Simulation summary

* 1T-PtS2 in P-3m1, Pd substituting for Pt, 5.56% Pd: BEEF-vdW (remark: doubtful: it relaxed to a cell whose proportions differ from the given one's by over 8%) calculated widest gap near the Fermi level 1.124 eV, calculated gap between filled and empty levels 1.124 eV; vs experiment: undoped PtS2 (P-3m1): band gap 0.95 eV
* Ga5N2P2As in #44: r2SCAN+SOC mean electron effective mass 0.11 m_e